Within HSE06 on r2SCAN geometries, an O atom (neighbours Zn at 1.90 Å (which has 4 O), In at 2.07 Å (4 O), In at 2.08 Å (5 O); 2.93 Å from the defect) at interstitial H (charge -1; as H on metal; nearest metals In at 1.8 Å, Ga at 3.0 Å, Ga at 3.0 Å, In at 3.0 Å and Zn at 3.1 Å) in amorphous InGaZnO₄ with a low mass density of 4.75 g cm⁻³ (remark: such values missed their lab check; a learned potential made the glass; usually not the lowest form at this charge) is found to have a ¹⁷O QCC (C_Q) of 3.94 MHz and a quadrupole asymmetry parameter η of 0.58.